First-principles data

carbon on the oxygen site with added fluorine near the interface of a-SiO₂ on a-InGaZnO₄, a-InGaZnO₄ side of interface 1, d = 1.7 Å by r2SCAN meta-GGA (remark: one site in one model; a metastable level in HSE06; the glass itself may hold the carrier; the passivant doesn't stay bonded at the defect; includes a wider rearrangement of the stack; an unsure charge correction; the same calculation in HSE06 missed its lab check) → (+4/+3) charge transition level above the VBM of amorphous InGaZnO₄ 0.42 eV